DFT results

Crystal, System, Theory, Remark, Result
Si(110) slab with H atoms on the remaining surface sites, "band of the bend of SiH bonded to three Si (4 modes per cell) at the reacting site before the step PH3(g) → PH2* + H* (at two bonded surface atoms (bare Si and bare Si)), 1.3 nm² cell", rev-vdW-DF2, not checked against measurements, IR band intensity per simulation cell (electric field along the surface normal) 2.2 km/mol
hydroxylated (101) face of α-cristobalite SiO2 with 4.9 OH nm⁻² present as single silanols, "band of the O-H stretch of hydrogen-bonded OH bonded to Hf and Si (one mode per cell) at the reacting site after the step O-H* + HfCl4 → O-HfCl3* + HCl, 1.6 nm² cell", r2SCAN+rVV10, not checked against measurements; the product may have lower forms, IR band intensity per simulation cell (electric field along the surface normal) 0.1 km/mol
β-Si3N4(10-10) with 4.5 NH2/nm² and 4.5 NH/nm², "band of the Si-N stretch of NH2 bonded to Si (mixed with the motion of the slab's own bonds; 3 modes per cell), 1.3 nm² cell", GGA-PBEsol, "not checked against measurements; rough, from few k-points", IR intensity per cell summed over both in-plane directions 41 km/mol